Computed values

Task: estimate the HSE06 on r2SCAN+rVV10 geometries result for the 180° polarization domain wall on the (100) plane of orthorhombic ZrO₂ (space group No. 29, Pca2_1) (with the tetragonal pattern kept and the polar layers in register) (remark: not checked against measurements).
Answer: domain wall energy 166.1 mJ/m² and barrier per unit wall area for the whole wall to advance one step, oxygen through the cation plane 868.4 mJ/m²

Task: estimate the HSE06 on r2SCAN+rVV10 geometries result for the 180° domain wall on (010) in polar orthorhombic (Pca21) HfO2 (with the tetragonal pattern reversed and the polar layers in register, which is locally Pbca, strained across the polar axis by +3% along a and 0% along b) (remark: not checked against measurements).
Answer: domain wall energy 42.7 mJ/m² and barrier for the whole wall to move one step, with oxygen staying in its cation tetrahedron 654.0 mJ/m²